DFT results

Crystal	Space group	Case	Theory	Calculated band gap [eV]
Mg2CdZnO4	I-42m	+2.4% biaxial strain in the (001) plane, other dimensions held	rev-vdW-DF2	1.3